Calculated properties

Q: What does DFT (r2SCAN) give for Li2MgPb (space group Fm-3m) (cell and coordinates from the r²SCAN meta-GGA)?
A: The G/A (ballistic) across (001) is 0.369 ×10¹⁵ S/m², the G/A (ballistic) across (110) is 0.392 ×10¹⁵ S/m² and the G/A (ballistic) across (111) is 0.399 ×10¹⁵ S/m².

Q: What does DFT (r2SCAN) give for a nitrogen–silicon defect pair (N_O–Si_Hf) in o-hafnium oxide (space group Pca2_1) (most stable geometry for each charge state) (remark: not checked against measurements)?
A: The charge-state transition level (+3/+1) referenced to the VBM is 1.30 eV, the rate of change with pressure of ET − EV for the (+3/+1) level is 12 meV/GPa and the shift per unit pressure of the (+3/+1) trap depth measured from the conduction band edge, EC − ET is -1 meV/GPa.

Q: What does LAK ΔSCF on r²SCAN geometries give for an O atom (bonded to 3 Ti at 2.21 to 2.28 Å and 2 Zr at 2.23 to 2.24 Å; 2.5 Å from the defect's centre; 1.4 Å outside the electrode's outer plane that the polarization points away from) at an O vacancy (3.8 Å into the orthorhombic Hf0.5Zr0.5O2 from the electrode's outer plane that the polarization points away from) in a stack of orthorhombic Hf0.5Zr0.5O2 thin film between (111)-oriented TiN electrodes, with 5.6 additional oxygen atoms per square nanometer (remark: atoms' shifts narrowly missed their lab check; one small model of the interface; the oxide has a head-to-head domain wall; the oxide's binding energies are probably too high)?
A: The O 1s binding energy relative to the Fermi level, calibrated to one measured line is 531.62 eV.

Task: estimate the DFT (r2SCAN) result for an O atom (bonded to 4 Zn; 3.99 Å from the defect) at interstitial H (charge +1; as a hydroxyl; nearest metals Zn at 2.3 Å, Zn at 2.3 Å, Zn at 2.5 Å, Zn at 2.5 Å and In at 2.6 Å) in amorphous In-Zn-O with In:Zn = 1:3 (remark: such values missed their lab check; a learned potential made the glass).
Answer: C_Q(¹⁷O) 3.14 MHz and asymmetry ηQ of the quadrupole coupling tensor 0.36